Calculated properties

Q: What does DLPNO-CCSD(T)/CBS//B3LYP-D4 plus ωB97M-V/SMD solvation give for the aqueous HCl + Zr(OH)3(OZrF(OH)2) reaction that gives ZrFCl(OH)2 + Zr(OH)4 (un-ionized molecules at 1 M in pure water, without explicit solvation) (remark: checked against only a few measurements)?
A: The Gibbs energy of reaction at 25 °C is -22.6 kJ/mol.

Task: estimate the r2SCAN result for Ta_Zr in m-zirconium oxide (net charge +1 e) (remark: such values missed their lab check, which had only other elements).
Answer: initial-state Zr 3d binding-energy shift from the perfect crystal (mean over 3 atoms 3.4 Å from the defect's centre) 0.22 eV, initial-state Zr 3d binding-energy shift from the perfect crystal (mean over 3 atoms 3.5 Å from the defect's centre) 0.16 eV, initial-state Zr 3d binding-energy shift from the perfect crystal (one atom 3.6 Å from the defect's centre) 0.17 eV and initial-state Zr 3d binding-energy shift from the perfect crystal (one atom 3.9 Å from the defect's centre) 0.25 eV

Task: estimate the detailed balance with unit sticking on optB88-vdW//rev-vdW-DF2 result for CH3CCH adsorbed on the (110) facet of Mo3Si with Si as the terminating layer (remark: the same calculation in rev-vdW-DF2 missed its lab check on binding energies).
Answer: log10 of the desorption rate constant in s⁻¹ (200 °C) -4.6, log10 of the desorption rate constant in s⁻¹ (300 °C) -0.8 and log10 of the desorption rate constant in s⁻¹ (400 °C) 1.9

Task: estimate the LAK on r²SCAN geometries result for an O atom (bonded to 2 In and 1 Ga; 2.77 Å from the defect) at an O vacancy (charge +2; the missing O was bonded to 3 In; nearest metals In at 2.3 Å, In at 2.4 Å, In at 2.7 Å, Ga at 3.0 Å and Zn at 3.1 Å) in amorphous In-Ga-Zn-O (In:Ga:Zn = 4:2:3) (remark: such values missed their lab check; a learned potential made the glass; includes a lasting rearrangement of the glass).
Answer: quadrupole coupling C_Q of ¹⁷O 4.20 MHz